At the DFT (r2SCAN) level, an O atom (bonded to 2 In and 1 Ga; 3.08 Å from the defect) at an O vacancy (charge +2; the missing O was bonded to 1 In, 1 Ga and 2 Zn; nearest metals In at 2.4 Å, Zn at 2.4 Å, Ga at 2.6 Å, Zn at 3.0 Å and Zn at 3.2 Å) in amorphous InGaZnO4 quenched at 270 K/ps (remark: such values missed their lab check; a learned potential made the glass) shows a ¹⁷O quadrupole coupling C_Q (eQV_zz/h) of 4.77 MHz and a quadrupolar asymmetry of 0.49.

According to HSE06 on r2SCAN geometries, an O atom (bonded to 4 In; 3.35 Å from the defect) at an O vacancy (charge +2; the missing O was bonded to 4 In and 1 Ga; nearest metals Ga at 2.2 Å, In at 2.2 Å, In at 2.4 Å, In at 2.5 Å and In at 2.6 Å) in a-In-Ga-O (cation ratio In:Ga = 3:1) (remark: such values missed their lab check; a learned potential made the glass; includes a lasting rearrangement of the glass) has a ¹⁷O quadrupole coupling C_Q (eQV_zz/h) of -1.85 MHz.

According to LAK on r2SCAN geometries, an O atom (bonded to 4 In; 3.70 Å from the defect) at interstitial H (charge -1; as a hydroxyl; nearest metals In at 2.4 Å, In at 2.5 Å, In at 2.5 Å, In at 2.6 Å and In at 3.1 Å) in amorphous 10:1:1 indium-gallium-zinc oxide (remark: such values missed their lab check; a learned potential made the glass; it may ionize in a larger cell; metals trap two of the electrons, and in HSE06 such forms are almost never as stable as charge +1; includes a lasting rearrangement of the glass) has a ¹⁷O quadrupole coupling C_Q (eQV_zz/h) of 2.03 MHz.

At the LAK on r2SCAN geometries level, an O atom (bonded to 2 In, 1 Ga and 1 Zn; 2.94 Å from the defect) at interstitial H (charge -1; as H on metal; nearest metals Zn at 1.7 Å, In at 2.1 Å, Zn at 2.3 Å, Ga at 2.6 Å and In at 3.2 Å) in amorphous 1:1:2 indium-gallium-zinc oxide (remark: such values missed their lab check; a learned potential made the glass; usually not the lowest form at this charge) shows a ¹⁷O quadrupole coupling C_Q (eQV_zz/h) of 2.55 MHz.

At the HSE06 on r2SCAN geometries level, an O atom (bonded to 3 Ga; 3.10 Å from the defect) at interstitial H (charge -1; as a hydroxyl; nearest metals Ga at 2.4 Å, Ga at 2.4 Å, Ga at 2.8 Å, Ga at 3.2 Å and Ga at 3.4 Å) in amorphous Ga2O3 (remark: such values missed their lab check; a learned potential made the glass; metals trap two of the electrons, and in HSE06 such forms are almost never as stable as charge +1; includes a lasting rearrangement of the glass) shows a ¹⁷O quadrupole coupling C_Q (eQV_zz/h) of 4.38 MHz.

According to DFT (r2SCAN), an O atom (bonded to 2 Ga and 1 Zn; 3.37 Å from the defect) at an O vacancy holding one H (charge -1; as H on metal; the missing O was bonded to 1 In and 2 Ga; nearest metals Ga at 2.0 Å, In at 2.1 Å, Ga at 2.2 Å, Ga at 2.6 Å and Ga at 3.4 Å) in amorphous 2:3:1 indium-gallium-zinc oxide (remark: such values missed their lab check; a learned potential made the glass; it may ionize in a larger cell; metals trap two of the electrons, and in HSE06 such forms are almost never as stable as charge +1) has a ¹⁷O quadrupole coupling C_Q (eQV_zz/h) of 4.19 MHz and a quadrupolar asymmetry of 0.56.

At the HSE06 on r2SCAN geometries level, an O atom (bonded to 3 In; to 4 In without the defect; 2.99 Å from the defect) at an O vacancy (charge +2; the missing O was bonded to 2 In, 1 Ga and 1 Zn; nearest metals Ga at 2.1 Å, In at 2.4 Å, In at 2.5 Å, Zn at 2.7 Å and In at 3.0 Å) in amorphous 4:2:3 indium-gallium-zinc oxide (remark: such values missed their lab check; a learned potential made the glass) shows a ¹⁷O quadrupole coupling C_Q (eQV_zz/h) of -3.68 MHz.

According to DFT (r2SCAN), an O atom (bonded to 1 In, 1 Ga and 1 Zn; 3.01 Å from the defect) at an O vacancy (charge 0; the missing O was bonded to 2 Ga and 1 Zn; nearest metals Ga at 1.5 Å, Ga at 1.6 Å, Zn at 2.1 Å, Zn at 3.4 Å and Ga at 3.5 Å) in amorphous 1:2:1 indium-gallium-zinc oxide (remark: such values missed their lab check; a learned potential made the glass) has a ¹⁷O quadrupole coupling C_Q (eQV_zz/h) of -3.99 MHz and a quadrupolar asymmetry of 0.87.

According to DFT (r2SCAN), an O atom (bonded to 4 In at 2.14 to 2.32 Å) in glassy In2O3 (defect-free, melt-quenched sample 3) (remark: such values missed their lab check; a learned potential made the glass) has a ¹⁷O quadrupole coupling C_Q (eQV_zz/h) of -1.99 MHz and a quadrupolar asymmetry of 0.64.

At the DFT (r2SCAN) level, an O atom (bonded to 2 In and 1 Zn; 3.56 Å from the defect) at an O vacancy (charge +2; the missing O was bonded to 4 In; nearest metals In at 2.4 Å, In at 2.6 Å, In at 2.6 Å, In at 2.7 Å and Ga at 3.8 Å) in amorphous 3:2:1 indium-gallium-zinc oxide (remark: such values missed their lab check; a learned potential made the glass) shows a ¹⁷O quadrupole coupling C_Q (eQV_zz/h) of 4.86 MHz and a quadrupolar asymmetry of 0.63.

According to HSE06 on r2SCAN geometries, an O atom (bonded to 2 In and 1 Ga at 1.96 to 2.11 Å) in amorphous 2:1:1 indium-gallium-zinc oxide (defect-free, melt-quenched sample 4) (remark: such values missed their lab check; a learned potential made the glass; the sign means little, as η is near 1) has a ¹⁷O quadrupole coupling C_Q (eQV_zz/h) of -3.56 MHz.

At the LAK on r2SCAN geometries level, an O atom (bonded to 3 In and 1 Ga; 2.91 Å from the defect) at an O vacancy holding two H (charge 0; as two H on metals; the missing O was bonded to 1 In and 2 Ga; nearest metals Ga at 1.8 Å, In at 2.1 Å, Ga at 2.9 Å, Ga at 3.0 Å and Ga at 3.3 Å) in amorphous In-Ga oxide (In:Ga = 1:1) (remark: such values missed their lab check; a learned potential made the glass; includes a lasting rearrangement of the glass) shows a ¹⁷O quadrupole coupling C_Q (eQV_zz/h) of -2.39 MHz.

According to DFT (r2SCAN), an O atom (bonded to 1 Ga and 3 Zn; 3.08 Å from the defect) at interstitial H (charge -1; as H on metal; nearest metals Zn at 1.7 Å, Ga at 1.8 Å, In at 2.6 Å, Ga at 3.2 Å and Zn at 3.2 Å) in amorphous In-Ga-Zn oxide (In:Ga:Zn = 3:1:2) (remark: such values missed their lab check; a learned potential made the glass; usually not the lowest form at this charge) has a ¹⁷O quadrupole coupling C_Q (eQV_zz/h) of -2.65 MHz and a quadrupolar asymmetry of 0.23.